{"formula": "Mg2MnCl6", "sg": "C2/m, monoclinic", "case": "atomically thin sheet, 1 layer", "xc": "vdW-DF-C09", "remark": "doubtful: it includes the strain energy of another functional's geometry", "formation energy from the elements [eV atom⁻¹]": -1.81}
{"formula": "CaPtO3", "sg": "P6322", "xc": "SevenNet-0 (machine-learned potential)", "formation energy from the elements [eV atom⁻¹]": -1.50}
{"formula": "Ti6V6Cr2Cu", "sg": "Fmmm, orthorhombic", "xc": "MACE-MPA-0 (machine-learned potential)", "formation energy from the elements [eV atom⁻¹]": 0.02}
{"formula": "Li3AgO4", "sg": "Pmmm", "xc": "DFT (PBEsol)", "formation energy from the elements [eV atom⁻¹]": -0.94}
{"formula": "ScAg2InO4", "sg": "P-3m1", "xc": "DFT (LDA)", "remark": "doubtful: it includes the strain energy of another functional's geometry", "formation energy from the elements [eV atom⁻¹]": -1.95}
{"formula": "LaMnFeSi2", "sg": "I-4m2, tetragonal", "xc": "hybrid DFT (HSE06)", "remark": "doubtful: it includes the strain energy of another functional's geometry", "formation energy from the elements [eV atom⁻¹]": -0.51}
{"formula": "Mg4PtPdGe2", "sg": "P-6m2, hexagonal", "xc": "PET-MAD-S 1.6 (machine-learned potential)", "formation energy from the elements [eV atom⁻¹]": -0.52}
{"formula": "Rb2CaSn2Se4", "sg": "C2/m", "xc": "DFT (r2SCAN)", "formation energy from the elements [eV atom⁻¹]": -1.22}